First-principles data

Formula; Symmetry; System; Theory; Remark; Energy of formation [eV]
trigonal Hf3VC2As2; P3m1; neutral vanadium-on-hafnium antisite (site 2 of 3), relative to the pure elements, supercell of 32 atoms; r2SCAN meta-GGA; -; 1.3
monoclinic Zr8C3N5; Cm; neutral nitrogen monovacancy (V_N) (site 4 of 5), relative to the pure elements, supercell of 48 atoms; DFT (PBEsol); -; 3.0
α-manganic oxide; Ia-3; neutral manganese monovacancy (V_Mn) (site 1 of 2), supercell of 40 atoms, under oxygen-rich conditions; r2SCAN meta-GGA; -; -1.5
NaBaNb2O6; Cmmm; neutral O interstitial, 30-atom cell, from the pure elements; r2SCAN meta-GGA; -; -1.2
monoclinic Ti6RuCu5 intermetallic; Cm; neutral hydrogen interstitial (H_i), relative to the pure elements, supercell of 36 atoms; SOGGA; doubtful: it includes the strain energy of another functional's geometry; -0.8
monoclinic palladium nickel germanide (Pd3NiGe4); Pm; neutral palladium-on-nickel antisite (Pd_Ni), relative to the pure elements, supercell of 32 atoms; HSE06 hybrid DFT; doubtful: it includes the strain energy of another functional's geometry; -0.6
cubic TiV3 intermetallic; Fm-3m; neutral titanium monovacancy (v_Ti), supercell of 32 atoms, under vanadium-rich conditions; PET-OMAD-S (machine-learned potential); -; 2.2
tetragonal TaWMo5 intermetallic; I4mm; neutral tungsten monovacancy (V_W), relative to the pure elements, supercell of 35 atoms; HSE06 hybrid DFT; doubtful: it includes the strain energy of another functional's geometry; 4.8
Ta2Mo; I4/mmm; neutral Mo vacancy, 27-atom cell, Ta-rich; r2SCAN meta-GGA; -; 2.6
InSbCl6; P312; neutral O interstitial, 24-atom cell, from the pure elements; MS0; doubtful: it includes the strain energy of another functional's geometry; 0.3
trigonal Hf4ZrSSe9; P3m1; neutral hafnium monovacancy (V_Hf) (site 1 of 4), relative to the pure elements, supercell of 45 atoms; r2SCAN+D3(BJ); -; 8.2
orthorhombic cadmium mercury telluride (Cd3HgTe4); Pmm2; neutral tellurium monovacancy (V_Te) (next to 3 Cd and 1 Hg), relative to the pure elements, supercell of 32 atoms; r2SCAN+SOC; doubtful: it includes the strain energy of another functional's geometry; 2.1
Hf2TaSe3Te3; P3m1; neutral Te vacancy (site 1 of 3), 36-atom cell, from the pure elements; PET-MAD-S 1.6 (machine-learned potential); doubtful: it includes the strain energy of another functional's geometry; 2.9
rhombohedral potassium lithium iridium oxide (KLi6IrO6); R-3m; neutral iridium-on-lithium antisite (Ir_Li), relative to the pure elements, supercell of 28 atoms; DFT (PBEsol); -; 5.0
hexagonal ScPd6Sn2 intermetallic; P-62m; neutral oxygen interstitial (O_i), relative to the pure elements, supercell of 27 atoms; DFT-LDA; doubtful: it includes the strain energy of another functional's geometry; -2.4
tetragonal Ba2CaAu intermetallic; P4/mmm; neutral interstitial calcium (Ca_i), relative to the pure elements, supercell of 32 atoms; r2SCAN meta-GGA; -; 1.5